1. Sr₂Zn₃Ga₄Si in No. 115, neutral Si self-interstitial, 30-atom cell: r²SCAN near-Fermi-level density of states (DOS, window half-width ≈ 0.4 eV) 0.272 states/eV per atom
2. ZrMo₃S₈ in No. 44, substitutional Cl on the S site (site 2 of 4), 1 in 16: r2SCAN+rVV10+SOC near-Fermi-level density of states (DOS, window half-width ≈ 0.4 eV) 0.237 states/eV per atom